gaseous HfCl3(OSiMe3), name: trichloro(trimethylsiloxo)hafnium; ωB97X-D3(BJ); zero-point energy correction 3.249 eV
gaseous SiCl2⁻, doublet, anion of: silicon dichloride; ωB97X-D3(BJ); zero-point energy correction 0.059 eV
gaseous GaCl(NEtMe)⁻, singlet, anion of: chloro(ethylmethylamido)gallium; ωB97X-D3(BJ); zero-point energy correction 3.002 eV
gaseous TiOI⁺, singlet, cation of: iodooxotitanium; ωB97X-D3(BJ); zero-point energy correction 0.109 eV
gaseous BH3(OMe2), name: (dimethyl ether)trihydridoboron; ωB97X-D3(BJ); zero-point energy correction 3.089 eV
gaseous CoCl2(py)⁻, triplet, anion of: dichloro(pyridine)cobalt; ωB97X-D3(BJ); zero-point energy correction 2.521 eV
gaseous MoOS2, name: oxodisulfidomolybdenum; ωB97X-D3(BJ); zero-point energy correction 0.180 eV
gaseous SiH(SiH3)2, name: hydridobis(silyl)silicon; ωB97X-D3(BJ); zero-point energy correction 1.585 eV
gaseous Se(vinyl)2⁺, doublet, cation of: divinylselenium; ωB97X-D3(BJ); zero-point energy correction 2.325 eV
gaseous C2H6, name: ethane; ωB97X-D3(BJ); zero-point energy correction 2.043 eV; lowest harmonic frequency 306 1/cm; highest ν_harm 3139 1/cm
gaseous MoOCl4, name: tetrachlorooxomolybdenum; ωB97X-D3(BJ); zero-point energy correction 0.249 eV; lowest harmonic frequency 44 1/cm; highest ν_harm 1145 1/cm
gaseous SF5Cl⁻, doublet, anion of: chloropentafluorosulfur; ωB97X-D3(BJ); zero-point energy correction 0.401 eV; lowest harmonic frequency 120 1/cm; highest ν_harm 777 1/cm
gaseous FeH(CO)3⁺, triplet, cation of: tricarbonylhydridoiron; ωB97X-D3(BJ); zero-point energy correction 0.841 eV; lowest harmonic frequency 65 1/cm; highest ν_harm 2331 1/cm
gaseous Ni(NMe2), name: (dimethylamido)nickel; ωB97X-D3(BJ); zero-point energy correction 2.213 eV
gaseous Ni(NMe2)⁺, triplet, cation of: (dimethylamido)nickel; ωB97X-D3(BJ); zero-point energy correction 2.193 eV
gaseous [(LiH)2]⁻, doublet, rearranged, anion of: lithium hydride dimer; ωB97X-D3(BJ) (remark: the ion is at best metastable); zero-point energy correction 0.263 eV; lowest harmonic frequency 146 1/cm; highest ν_harm 1543 1/cm